Computed values

Compound & Space group & Case & Method & Remark & Result \\
\hline
InNaK$_2$As$_2$ & Ibam & hole carriers & r2SCAN + spin-orbit coupling & The undoped crystal's own electrons and holes change the coefficient by 10 μV/K or more up to 10¹⁸ per cm³ at 900 K, and the second set's often at heavier doping and lower temperature too. Those values hang on the gap, and on giving electrons and holes the same relaxation time. r2SCAN usually makes a gap too narrow. HSE06 gives these bands a gap of 1.37 eV & Seebeck coefficient at 900 K (doping 1e+18 per cm³) 682 μV/K; Seebeck coefficient at 900 K (doping 1e+19 per cm³) 516 μV/K; Seebeck coefficient at 900 K (doping 1e+20 per cm³) 320 μV/K; Seebeck coefficient at 900 K (doping 1e+21 per cm³) 145 μV/K \\
SnIn$_2$ZnSb$_4$ & I$\bar{4}$2m & free carriers (electrons) & HSE06 + spin-orbit coupling & - & Seebeck coefficient at 900 K (doping 1e+18 per cm³) -171 μV/K; Seebeck coefficient at 900 K (doping 1e+19 per cm³) -222 μV/K; Seebeck coefficient at 900 K (doping 1e+20 per cm³) -146 μV/K \\
CdS & P6$_3$mc & free carriers (electrons) & r2SCAN + spin-orbit coupling & - & Seebeck coefficient at 900 K (doping 1e+18 per cm³) -410 μV/K; Seebeck coefficient at 900 K (doping 1e+19 per cm³) -221 μV/K; Seebeck coefficient at 900 K (doping 1e+20 per cm³) -75 μV/K \\
GaInZnSe$_2$S$_2$ & P1 & hole carriers & HSE06 + spin-orbit coupling & - & Seebeck coefficient at 900 K (doping 1e+18 per cm³) 736 μV/K; Seebeck coefficient at 900 K (doping 1e+19 per cm³) 538 μV/K; Seebeck coefficient at 900 K (doping 1e+20 per cm³) 343 μV/K; Seebeck coefficient at 900 K (doping 1e+21 per cm³) 167 μV/K \\
scheelite-type NaTcO4 & I41/a & electrons & HSE06 + spin-orbit coupling & - & Seebeck coefficient at 900 K (doping 1e+18 per cm³) -759 μV/K; Seebeck coefficient at 900 K (doping 1e+19 per cm³) -561 μV/K; Seebeck coefficient at 900 K (doping 1e+20 per cm³) -363 μV/K; Seebeck coefficient at 900 K (doping 1e+21 per cm³) -175 μV/K \\
AlRbAs$_2$O$_7$ & P$\bar{1}$ & hole carriers & HSE06 + spin-orbit coupling & The holes are so heavy that they may hop rather than move in bands, which the calculation assumes & Seebeck coefficient at 900 K (doping 1e+18 per cm³) 792 μV/K; Seebeck coefficient at 900 K (doping 1e+19 per cm³) 593 μV/K; Seebeck coefficient at 900 K (doping 1e+20 per cm³) 394 μV/K; Seebeck coefficient at 900 K (doping 1e+21 per cm³) 194 μV/K \\
SnTi$_2$Ca$_2$O$_8$ & C2/m & hole carriers & r2SCAN + spin-orbit coupling & - & Seebeck coefficient at 900 K (doping 1e+18 per cm³) 876 μV/K; Seebeck coefficient at 900 K (doping 1e+19 per cm³) 678 μV/K; Seebeck coefficient at 900 K (doping 1e+20 per cm³) 480 μV/K; Seebeck coefficient at 900 K (doping 1e+21 per cm³) 282 μV/K \\
Ga$_2$Te$_2$Se & Cc & free carriers (electrons) & HSE06 + spin-orbit coupling & - & Seebeck coefficient at 900 K (doping 1e+18 per cm³) -672 μV/K; Seebeck coefficient at 900 K (doping 1e+19 per cm³) -476 μV/K; Seebeck coefficient at 900 K (doping 1e+20 per cm³) -295 μV/K; Seebeck coefficient at 900 K (doping 1e+21 per cm³) -143 μV/K \\
TiLu$_2$O$_5$ & Cmcm & free carriers (electrons) & r2SCAN + spin-orbit coupling & The electrons are so heavy that they may hop rather than move in bands, which the calculation assumes & Seebeck coefficient at 900 K (doping 1e+18 per cm³) -862 μV/K; Seebeck coefficient at 900 K (doping 1e+19 per cm³) -663 μV/K; Seebeck coefficient at 900 K (doping 1e+20 per cm³) -465 μV/K; Seebeck coefficient at 900 K (doping 1e+21 per cm³) -265 μV/K \\
AlScBi$_2$O$_6$ & P2$_1$/c & free carriers (electrons) & HSE06 + spin-orbit coupling & - & Seebeck coefficient at 900 K (doping 1e+18 per cm³) -770 μV/K; Seebeck coefficient at 900 K (doping 1e+19 per cm³) -572 μV/K; Seebeck coefficient at 900 K (doping 1e+20 per cm³) -376 μV/K; Seebeck coefficient at 900 K (doping 1e+21 per cm³) -190 μV/K \\
CuYSrTeS$_2$ & Cmcm & free carriers (electrons) & r2SCAN + spin-orbit coupling & The undoped crystal's own electrons and holes change the coefficient by 10 μV/K or more up to 10¹⁸ per cm³ at 900 K, and the second set's often at heavier doping and lower temperature too. Those values hang on the gap, and on giving electrons and holes the same relaxation time. r2SCAN usually makes a gap too narrow. HSE06 gives these bands a gap of 1.42 eV & Seebeck coefficient at 900 K (doping 1e+18 per cm³) -485 μV/K; Seebeck coefficient at 900 K (doping 1e+19 per cm³) -425 μV/K; Seebeck coefficient at 900 K (doping 1e+20 per cm³) -234 μV/K; Seebeck coefficient at 900 K (doping 1e+21 per cm³) -77 μV/K \\
Sn$_3$Se$_2$S$_2$ & C2/m & hole carriers & HSE06 + spin-orbit coupling & - & Seebeck coefficient at 900 K (doping 1e+18 per cm³) 426 μV/K; Seebeck coefficient at 900 K (doping 1e+19 per cm³) 456 μV/K; Seebeck coefficient at 900 K (doping 1e+20 per cm³) 263 μV/K; Seebeck coefficient at 900 K (doping 1e+21 per cm³) 97 μV/K \\
InGeTaO$_6$ & P$\bar{3}$1c & free carriers (electrons) & r2SCAN + spin-orbit coupling & - & Seebeck coefficient at 900 K (doping 1e+18 per cm³) -595 μV/K; Seebeck coefficient at 900 K (doping 1e+19 per cm³) -400 μV/K; Seebeck coefficient at 900 K (doping 1e+20 per cm³) -230 μV/K; Seebeck coefficient at 900 K (doping 1e+21 per cm³) -125 μV/K \\
Al$_2$Cs$_2$Si$_3$O$_{10}$ & Fdd2 & free carriers (electrons) & r2SCAN + spin-orbit coupling & - & Seebeck coefficient at 900 K (doping 1e+18 per cm³) -536 μV/K; Seebeck coefficient at 900 K (doping 1e+19 per cm³) -339 μV/K; Seebeck coefficient at 900 K (doping 1e+20 per cm³) -157 μV/K \\
Ca$_2$BaSb$_2$ & P$\bar{3}$m1 & hole carriers & r2SCAN + spin-orbit coupling & - & Seebeck coefficient at 900 K (doping 1e+18 per cm³) 732 μV/K; Seebeck coefficient at 900 K (doping 1e+19 per cm³) 543 μV/K; Seebeck coefficient at 900 K (doping 1e+20 per cm³) 349 μV/K; Seebeck coefficient at 900 K (doping 1e+21 per cm³) 174 μV/K \\
CuRbC$_2$ & P4$_2$/mmc & hole carriers & r2SCAN + spin-orbit coupling & - & Seebeck coefficient at 900 K (doping 1e+18 per cm³) 841 μV/K; Seebeck coefficient at 900 K (doping 1e+19 per cm³) 643 μV/K; Seebeck coefficient at 900 K (doping 1e+20 per cm³) 444 μV/K; Seebeck coefficient at 900 K (doping 1e+21 per cm³) 245 μV/K \\